Calculated properties

According to GGA-PBEsol, WPO4F in C2/c has an average DOS within approximately ±0.4 eV of the Fermi level of 0.688 states/eV per atom.
According to GGA-PBEsol, W substituting for Nb (4-fold site) in Nb5Si3 in Fmmm (1 in 20) has an average DOS within approximately ±0.4 eV of the Fermi level of 0.463 states/eV per atom.
According to GGA-PBEsol, GaPd₃ in No. 194 has an average DOS within approximately ±0.4 eV of the Fermi level of 0.793 states/eV per atom, a polycrystalline shear modulus in the Voigt-Reuss-Hill approximation of 14.14 GPa, an isotropic Young's modulus in the Voigt–Reuss–Hill (VRH) scheme of 41.39 GPa, an elastic tensor component C11 of 221.3 GPa, an elastic tensor component C12 of 184.1 GPa and an elastic tensor component C13 of 148.2 GPa.
According to GGA-PBEsol, a neutral Pd-on-Au antisite in Ba2PdAu6Si in R-3m (30-atom cell) has an average DOS within approximately ±0.4 eV of the Fermi level of 0.381 states/eV per atom.
According to HSE, Cr₂Mn₃V in No. 123 has an average DOS within approximately ±0.4 eV of the Fermi level of 0.808 states/eV per atom.
At the AM05 level, MoZn₄Zr in No. 216 shows an average DOS within approximately ±0.4 eV of the Fermi level of 0.664 states/eV per atom.
At the rVV10 level, a neutral Cl vacancy defect (v_Cl) (site 3 of 3) in Cl₅IRu₂ in No. 38 (periodic cell with 32 atoms) shows an average DOS within approximately ±0.4 eV of the Fermi level of 0.780 states/eV per atom.
At the HSE level, substitutional Ge on the As site (Ge_As) (site 1 of 2) in As₃In₄N in No. 38 (substituted fraction x = 1/12) shows an average DOS within approximately ±0.4 eV of the Fermi level of 0.159 states/eV per atom.